First-principles data

formula; space group; system; functional; result
CsCl-type CuZr; -; +0.5% uniaxial deformation along [110]; revPBE; "near-Fermi-level density of states (DOS, window half-width ≈ 0.2 eV) 1.399 states/eV per atom; avg. Fermi velocity vF 2.935 10⁵ m/s"
orthorhombic Cd2SeSO8; No. 38; (001) biaxial strain, ε = -0.8%; PBE+D3(BJ); calculated electronic band gap 2.1 eV